Simulation summary

Zr4AsSe5 in C2/m
functional: r2SCAN
formation energy: -1.50 eV/atom

KFeTeO<sub>6</sub> in No. 149
functional: r2SCAN+U
formation energy: -1.31 eV/atom

Cu<sub>2</sub>Ni<sub>3</sub>Se<sub>8</sub> in No. 12
functional: r2SCAN
formation energy: -0.24 eV/atom

Fe<sub>2</sub>Co<sub>3</sub> in No. 166
functional: r2SCAN
formation energy: -0.15 eV/atom